At the PBE level, tetragonal ZrSiS (P4/nmm, #129) (-0.8% [100] uniaxial strain) shows an energy relative to the unstrained cell of 0.781 meV/atom and a uniaxial stress, positive in tension of -1.761 GPa.